## the aqueous cleavage of the In-P bond of In(OH)2(H2O)-PH2 (a cluster model of InP) by HF, 6 further explicit waters, etchant at 1 mol/L, a path on which the metal first binds the new group
ωB97M-V/C-PCM//B3LYP-D4 results
remark: this method missed its lab check; includes the metal's uptake of water; the metal may hold too few waters
G_rel of the reactant complex (RC) at 25 °C, with the infinitely separated reactants set to zero: -46.9 kJ mol⁻¹
ΔG‡ of the first step (H transfer) measured from the separated reactants at 25 °C: 33.6 kJ mol⁻¹
G(INT1) − G(separated reactants), intact bond, metal with no new group other than water, 25 °C: -8.9 kJ mol⁻¹
ΔG‡_TS2 vs. infinitely separated reactants, In-F formation with In-O scission, 25 °C: 10.0 kJ mol⁻¹
relative free energy of the bond-intact second intermediate bearing a new non-aqua ligand on the metal (25 °C, sum of isolated reactants set to zero): -32.1 kJ mol⁻¹
relative Gibbs energy of the post-reaction complex (25 °C, separated reactants as zero): -37.5 kJ mol⁻¹

## aqueous reaction of the OH⁻ ion with Zr(OH)₃-NHZr(OH)₃ (a model cluster for the oxidised surface of zirconium nitride) that breaks the Zr–N bond, hydrolysis in 1 M etchant with 3 extra explicit solvent waters
ωB97M-V/SMD//B3LYP-D4 results
remark: this method missed its lab check; includes the metal's uptake of water; the metal may hold too few waters; forms with a further bridge, which can be much lower, were left out
G_rel of the reactant complex (RC) at 25 °C, with the infinitely separated reactants set to zero: -188.8 kJ mol⁻¹
ΔG_TS relative to the free reactants for Zr–N bond scission at 25 °C: -130.9 kJ mol⁻¹
relative Gibbs energy of the post-reaction complex (25 °C, separated reactants as zero): -219.8 kJ mol⁻¹

## the aqueous cleavage of the In-O bond of InF2(H2O)-OIn(OH)2(H2O) (a cluster model of In2O3) by HF2⁻, 3 further explicit waters, etchant at 1 mol/L, a path on which the metal first binds the new group
ωB97M-V/C-PCM//B3LYP-D4 results
remark: this method missed its lab check; includes the metal's uptake of water; the metal may hold too few waters; forms with a further bridge, which can be much lower, were left out
G_rel of the reactant complex (RC) at 25 °C, with the infinitely separated reactants set to zero: -112.5 kJ mol⁻¹
free energy of the In–F bond-forming transition state TS1 relative to the isolated reactants at 25 °C: -82.7 kJ mol⁻¹
Gibbs free energy of TS2 (In–F bond formation) relative to the separated reactants at 25 °C: -101.8 kJ mol⁻¹
third-intermediate free energy relative to infinitely separated reactants (non-water ligand added to the metal, bond still intact, T = 25 °C): -85.4 kJ mol⁻¹

## the aqueous cleavage of the Si-O bond of SiF3-OSi(NH2)3 (a cluster model of silicon oxynitride) by H3PO4, 3 further explicit waters, etchant at 1 mol/L, associative path
ωB97M-V/C-PCM//B3LYP-D4 results
remark: this method missed its lab check
G_rel of the reactant complex (RC) at 25 °C, with the infinitely separated reactants set to zero: 1.6 kJ mol⁻¹
Gibbs free energy at 25 °C of adduct intermediate Int1 referenced to the infinitely separated reactants: -14.0 kJ mol⁻¹
Gibbs free energy of TS2 (Si–O bond formation) relative to the separated reactants at 25 °C: 11.6 kJ mol⁻¹
Gibbs free energy of the second intermediate (adduct) relative to the separated reactants at 25 °C: -13.8 kJ mol⁻¹
Gibbs free energy change at 25 °C from the separated reactants to the third transition state (2 H transfers): -8.0 kJ mol⁻¹
ΔG(INT3, adduct) vs. separated reactants at 25 °C: -28.1 kJ mol⁻¹